First-principles data

* AgNb3O8 in Cm, P substituting for O (site 7 of 8), 1 in 24: GGA-PBEsol mean distance from the doped site to its 3 nearest neighbours 2.408 Å, change in volume per atom 1.099 %
* rhombohedral graphite (C) in R-3m, Se substituting for C, 1 in 50: r²SCAN+rVV10 (remark: doubtful: a reported test of magnetic order or of stability may not show what is said of it) mean distance from the doped site to its 3 nearest neighbours 1.838 Å
* MgZnGa in P-6m2, point defect In_Zn, 1 in 12: r²SCAN (remark: doubtful: the cell's symmetry or starting geometry may have kept it from a lower structure) mean distance from the doped site to its 3 nearest neighbours 2.636 Å
* 1T-palladium ditelluride, point defect Se_Te, 1 in 36: r²SCAN mean distance from the doped site to its 3 nearest neighbours 2.603 Å, change in volume per atom -0.451 %
* Te2As2Se, point defect Bi_Te in a sheet, 1 in 24: r²SCAN mean distance from the doped site to its 3 nearest neighbours 2.800 Å
* Y4Zr3O12 in P-1, point defect P_O (site 1 of 6), 1 in 24: HSE (remark: doubtful: the result may have an error that comes from the set-up or the analysis) mean distance from the doped site to its 3 nearest neighbours 2.535 Å
* manganese diboride in P6/mmm, point defect Br_B, 1 in 16: GGA-PBEsol mean distance from the doped site to its 3 nearest neighbours 2.407 Å, change in volume per atom 12.54 %
* Nb4AlC3 MAX phase, point defect Li_Nb (3-fold site), 12.5% Li: r²SCAN (remark: doubtful) mean distance from the doped site to its 3 nearest neighbours 2.172 Å
* BSF in P21/m, point defect Br_S, 1 in 16: r²SCAN+D3(BJ) (remark: doubtful: the k-mesh, or the interpolation on it, may be too coarse) mean distance from the doped site to its 3 nearest neighbours 2.347 Å
* thallium trichlorostannate in R-3, point defect In_Sn, 1 in 6: rVV10 mean distance from the doped site to its 3 nearest neighbours 2.757 Å, change in volume per atom -0.540 %
* CaIn2As2O7 in R32, point defect Bi_As, 1 in 6: GGA-PBEsol mean distance from the doped site to its 3 nearest neighbours 2.179 Å, change in volume per atom -3.130 %
* Ba2LaTaO6 in R-3, Mg substituting for Ba, 12.5% Mg: HSE mean distance from the doped site to its 3 nearest neighbours 2.055 Å, change in volume per atom -1.510 %
* NbWS2Te2, P substituting for S (next to 2 Nb and 1 W) in a sheet, 1 in 12: r²SCAN (remark: doubtful: the cells may differ in a second way, such as a distortion that only some of them made, so their differences needn't come from the stated change) mean distance from the doped site to its 3 nearest neighbours 2.402 Å
* In3Se4 in R-3m, point defect Fe_In (3-fold site), 1 in 12: r²SCAN+D3(BJ) (remark: doubtful: the run may have ended in a false, metastable or unconverged electronic or spin state) mean distance from the doped site to its 3 nearest neighbours 2.455 Å
* RbZn2BO3Cl2 in R32, point defect Hg_B, 1 in 4: r²SCAN mean distance from the doped site to its 3 nearest neighbours 2.067 Å, change in volume per atom -2.013 %
* Hf2TaS5Te in P1, point defect Se_S (site 2 of 5), 1 in 20: r²SCAN+D3(BJ) mean distance from the doped site to its 3 nearest neighbours 2.656 Å